Calculated properties

Q: What does LAK on r2SCAN geometries give for an O atom (bonded to 2 In, 1 Ga and 1 Zn; to 1 In, 1 Ga and 1 Zn without the defect; 2.86 Å from the defect) at an O vacancy with one H 2.6 Å away (charge -1; as H on metal; the missing O was bonded to 1 In, 1 Ga and 2 Zn; the metals nearest to the vacant site are Ga at 1.6 Å, In at 1.7 Å, Zn at 2.2 Å, Zn at 2.3 Å and Zn at 3.6 Å) in amorphous In-Ga-Zn oxide (In:Ga:Zn = 2:1:1) (remark: such values missed their lab check; a learned potential made the glass; metals trap two of the electrons, and in HSE06 such forms are almost never as stable as charge +1)?
A: The ¹⁷O quadrupole coupling constant (C_Q) is 3.28 MHz.

Q: What does binary-encounter-Bethe (BEB) theory on G0W0 levels//ωB97X-D3(BJ) give for gaseous NbO2Cl (name: chlorodioxoniobium) (remark: not checked against measurements)?
A: The Maxwellian-averaged ionization rate coefficient at an electron temperature of 2 eV is 1.7e-16 m³/s, the Maxwellian-averaged ionization rate coefficient at an electron temperature of 3 eV is 1.7e-15 m³/s, the Maxwellian-averaged ionization rate coefficient at an electron temperature of 5 eV is 1.3e-14 m³/s and the Maxwellian-averaged ionization rate coefficient at an electron temperature of 10 eV is 7.1e-14 m³/s.

Q: What does DD-PBE0 on HSE06 geometries give for Al on Hf's site next to F on O's site in HfZrO4 (Pc) (polar orthorhombic phase, Hf and Zr in alternate (001) planes, charge -1, spin 1/2, on the O site with 2 Hf and 1 Zr at a mean 2.11 Å, about C1 symmetry, nucleus: Zr with 7 O at 2.07 to 2.26 Å, 3.52 Å from the atom with the most spin) (remark: hardly checked against measurements for such a metal; the orbital term is left out, and may be large; the isotropic part lacks core polarization)?
A: The axial hyperfine parameter b of ⁹¹Zr (defined by A∥ = a + 2b) is 1.27 MHz.

Q: What does rev-vdW-DF2//r2SCAN+rVV10 give for the removal of one surface atom as GeCl(g) on Ge(111) with top-site H termination (one H per top Ge atom) and 0.8 Cl per nm² substituted for H (surface unit cell of 1.25 nm²) (remark: not checked against measurements; an upper bound)?
A: The E_removal (easiest site found, any ligands from the surface) is 4.13 eV.

Task: estimate the HSE06 result for N on O's site near the interface of SiO2 on the polar faces of GaN (1.3 Å into the amorphous SiO2 from interface 1, the Ga face, (0001), of GaN against SiO2, at a site bonded to 1 Ga + 1 Si) (remark: one site in one model; this method missed its lab check).
Answer: 0/-1 CTL relative to the GaN VBM 2.05 eV, CTL (0/-1) depth below the GaN CBM 1.16 eV, (0/-1) charge transition level above the VBM of amorphous SiO2 3.09 eV and energy from the 0/-1 transition level up to the amorphous SiO2 CBM 4.38 eV

Task: estimate the HSE06 result for an In vacancy near the interface of Al2O3 on cation-terminated In0.5Ga0.5As(001) (9.3 Å into the In0.5Ga0.5As from interface 2, the lower cation-terminated (001) face of In0.5Ga0.5As against Al2O3, at a site bonded to 4 As) (remark: one site in one model; the defect moves or rebonds away from this site).
Answer: net magnetic moment (spin only) in charge state +1 0.00 Bohr magnetons and smallest As-As interatomic distance across the vacant site (charge state +1) 2.47 Å

Q: What does r2SCAN give for a Cl–Mg defect pair (ClC–MgSi) in 4H-silicon carbide (No. 186) (4H polytype, charge +1, Cs symmetry, local vibrational mode: the only one, mostly of atoms other than the defect's Mg) (remark: the structure may be metastable in r2SCAN; may lie within the host's longitudinal optical band)?
A: The kinetic energy fraction of the mode localized on the larger contributor of the 2 C neighbors at 2.01 Å from the defect Mg is 0.23 and the squared amplitude of the normalised mass-weighted eigenvector on a C atom 2.01 Å from the defect Mg, smaller of 2 such values is 0.23.

Task: estimate the rev-vdW-DF2//r2SCAN+rVV10 result for CF2 on fluorinated rutile GeO2(110) (5.6 terminal F and 5.6 bridging F per nm²) (0.93 intact molecules per nm²) (remark: not checked against measurements; depends on the slab's thickness; at best metastable, as a reacted form is lower in r2SCAN+rVV10).
Answer: binding energy to the surface (negative if bound) -0.22 eV